[DFT-r2SCAN] amorphous In-Ga oxide (In:Ga = 1:5), O atom (bonded to 4 Ga; to 3 Ga without the defect; 3.64 Å from the defect) at an O vacancy holding one H (charge -1; as H on metal; the missing O was bonded to 3 Ga; nearest metals Ga at 1.9 Å, Ga at 2.1 Å, Ga at 2.2 Å, Ga at 3.2 Å and Ga at 3.3 Å) (remark: such values missed their lab check; a learned potential made the glass; metals trap two of the electrons, and in HSE06 such forms are almost never as stable as charge +1; the sign means little, as η is near 1): oxygen-17 quadrupolar coupling C_Q = -1.76 MHz, electric field gradient asymmetry parameter = 0.91
[DFT-r2SCAN] gallium(III) arsenide, Ga on the As site adjacent to a N substitutional on As, global-minimum configuration found for each charge state (remark: the spin is unsure): defect relaxation volume for q = 0 = -24.9 Å³, (dE_f/dε_∥)_min over orientations, (001) biaxial strain, tension positive, q = 0 = 112 meV/%, biaxial strain coefficient of the defect formation energy ((001) plane, tensile positive), highest value over all orientations, charge state 0 = 138 meV/%, dE_f/dε for uniaxial stress ∥ [110] (ε > 0 in tension, q = 0, min. over orientations) = 30 meV/%, strain sensitivity of the defect formation energy under [110] uniaxial tensile stress, signed maximum over orientations (q = 0) = 80 meV/%
[r2SCAN ΔSCF on r2SCAN+rVV10 geometries] α-cristobalite SiO2(101) surface with 4.9 single silanol groups per nm², C atom (in C7H19HfN2O; bonded to 3 H and N; 3.9 Å above the adsorbate-free surface's top heavy atom) of the adsorbed product of the step O-Hf(NEtMe)3* + MeOH → O-Hf(NEtMe)2(OMe)* + HNEtMe (earlier: Hf(NEtMe)4 binds at O-H and loses NEtMe as HNEtMe), coverage 0.61 × 10¹⁴ cm⁻² (remark: not checked against measurements; the product may have lower forms): carbon 1s core-electron binding-energy shift relative to C bonded to 3 H and N in gaseous Hf(NEtMe)4, averaged over 4 such atoms = -0.21 eV, initial-state contribution to the C 1s core-level binding-energy shift relative to C bonded to 3 H and N in gaseous Hf(NEtMe)4, averaged over 4 such atoms = 0.13 eV, final-state part of the C 1s binding-energy shift vs. the mean of 4 C atoms bonded to 3 H and N in gas-phase Hf(NEtMe)4 = -0.34 eV
[DFT-PBEsol] polar orthorhombic (Pca21) ZrO2, clamped to the polar phase's (011) plane at -3% biaxial strain, in its own lowest orientation (remark: not checked against measurements): short lattice constant of the pseudocubic cell = 5.063 Å, second-longest pseudocubic lattice parameter = 5.067 Å, largest pseudocubic lattice parameter = 5.099 Å
[LC-ωPBE-D3(BJ)/SMD//B3LYP-D4] aqueous oxidation of the Si-Si bond of SiH(NH2)2-SiH3 (a cluster model of silicon-rich nitride) by H2O2, 3 extra explicit H2O, [etchant] = 1 M, multistep oxidation, not the lowest path found (remark: this method missed its lab check): Gibbs energy of activation at 25 °C taken as the largest increase from the reactants or any preceding minimum = 65.0 kJ mol⁻¹
[TASK on r2SCAN+rVV10 geometries] iodine-doped 2H-MoTe2 (P63/mmc) at a doping concentration of 1.6×10²¹ cm⁻³ (6.25% of Te sites), bulk van der Waals crystal, ordered neutral dopants, lattice fixed at undoped-host r2SCAN+rVV10 values, 3m site, without spin-orbit coupling (remark: not checked against measurements; another form is close in energy, and other methods may prefer it; its carriers are neither clearly free nor bound): undoped-host energy of the K conduction-band valley measured from the conduction band minimum = 0.027 eV, depth of the valence valley at K below the valence band edge in the undoped host = 0.038 eV, change on doping in the depth of the valence valley at K below the valence band edge = -0.145 eV
[RPBE//rev-vdW-DF2] reaction Ru(chd)(CO)3* + O* → Ru(CO)3* + cyclo[CH(O)CH2CH2CHCHCH]* on Ru(10-15) precovered with 5.9 O per nm², 1.69 nm² cell, chd: 1,3-cyclohexadiene (remark: the barrier may be far too high, as the path may not begin at the reactant's lowest pose; the layer rearranges into a higher form than its reference, and a lower one may exist; the search may have missed a lower arrangement of the layer; the clean surface was searched harder than the layer; only an estimate, as no saddle converged; it binds differently on the clean surface; the clean surface's cell may differ in width; the clean surface's value is doubtful): E_TS(covered) − E_TS(clean), both relative to the gas phase = 1.64 eV
[G0W0@ωB97X-D3(BJ)//ωB97X-D3(BJ)] gaseous TaHF, name: fluorohydridotantalum (remark: not checked against measurements; a ground state's spin is unsure): binding energy of occupied level 7 counted down from the HOMO, degenerate levels counted once = 35.8 eV
[rev-vdW-DF2//r2SCAN+rVV10] H-saturated Si(001)-(2×1) with in-plane strain ε_xx = ε_yy = +1.5%, neutral Sb atom on Si's site, cell area 2.44 nm² (remark: r2SCAN+rVV10 missed its lab check; a state is metallic, and so sensitive to the k-mesh): surface segregation energy from the 9th to the 6th atomic layer, negative if favored = -0.01 eV, segregation energy from the ninth atomic layer to the top atomic layer, with that site's H gone to the gas as ½ H2 (negative if favourable) = -1.21 eV
[one-shot HSE06 on r2SCAN+rVV10 orbitals and geometries] free-standing Hf0.5Zr0.5O2 slab (parent phase: polar orthorhombic Pca21, orientation: (011), cation layers: 8), polar c axis, alternating Hf and Zr planes, 3 O adsorbed as peroxide on each surface per 37 Å² cell (remark: not checked against measurements): parent-crystal ΔE vs. bulk monoclinic (P21/c) = 66.1 meV per cation
[ωB97M-V/SMD//B3LYP-D4] second transition state in the aqueous oxidation of the Al-As bond of Al(OH)2(H2O)-AsH2 (a cluster model of AlAs) by H2O2, 3 further explicit waters, etchant at 1 mol/L, multistep oxidation; at this point: 2 H transfers: Wiberg bond index of the Al–As bond to the leaving group = 0.81, intrinsic atomic orbital (IAO) charge on the Al center = 1.30 e, IAO-derived partial atomic charge on the As being displaced = -0.29 e
[HSE06 on r2SCAN geometries] amorphous In-Ga-Zn oxide (In:Ga:Zn = 3:1:2), Ga atom (bonded to 5 O; 3.51 Å from the defect) at interstitial H (charge -1; as H on metal; nearest metals Ga at 1.7 Å, In at 1.9 Å, In at 2.3 Å, Zn at 3.2 Å and Ga at 3.5 Å) (remark: such values missed their lab check; a learned potential made the glass; usually not the lowest form at this charge; the sign means little, as η is near 1): ⁷¹Ga C_Q = -8.3 MHz